First-principles data

formula & case & functional & remark & energy of the activated complex (ref. charge-neutral passivated site alone and free H$_{2}$O) [eV] \\
\hline
Ge2O≡Si• center near the interface of HfO$_{2}$/SiO$_{2}$ with Si$_{0.75}$Ge$_{0.25}$(001) coherently strained to Si & 0.4 Å into the Si0.75Ge0.25 from interface 4, the lower (001) face of Si0.75Ge0.25 against SiO2, total charge 0, reaction: among the atoms of Si-Cl + H2O, a step that breaks Si-Cl and forms Si-O, Hf-Cl and Cl-H & HISS & one path at one site in one model; a more direct path may be much lower; not checked against measurements & 0.84 \\
Si3≡Si• dangling bond near the Al$_{2}$O$_{3}$/Si(001) interface & 0.9 Å into the Si from interface 1, the upper (001) face of Si against Al2O3, total charge 0, reaction: Si-H + H2O → Si-OH + H2 & HSE06 & one path at one site in one model; a route with other bond changes is lower; an end point may not be fully relaxed; more than one step, with one saddle converged; not checked against measurements & 0.93 \\
Ga dangling-bond centre with two As and one O neighbours near the interface of Al$_{2}$O$_{3}$ and cation-terminated In$_{0.5}$Ga$_{0.5}$As(001) & 0.5 Å into the In0.5Ga0.5As from interface 2, the lower cation-terminated (001) face of In0.5Ga0.5As against Al2O3, total charge 0, reaction: Ga-H + H2O → Ga-OH + H2 & RPBE & one path at one site in one model; an end point may not be fully relaxed; more than one step, with one saddle converged; not checked against measurements & 0.87 \\
a Si dangling bond (backed by three Si) near the interface of HfO2/SiO2 on Si(001) & 0.6 Å into the Si from interface 4, the lower (001) face of Si against SiO2, total charge 0, reaction: Si-H + H2O → Si-OH + H2 & HISS & one path at one site in one model; an end point may not be fully relaxed; more than one step, with one saddle converged; not checked against measurements & 2.20 \\
O3≡Si• dangling bond near the SiO$_{2}$/Si$_{0.75}$Ge$_{0.25}$(001) interface, with the Si$_{0.75}$Ge$_{0.25}$ pseudomorphically strained to Si & 3.6 Å into the amorphous SiO2 from interface 2, total charge 0, reaction: Si-H + H2O → Si-OH + H2 & HISS & one path at one site in one model; an end point may not be fully relaxed; not checked against measurements & 1.53 \\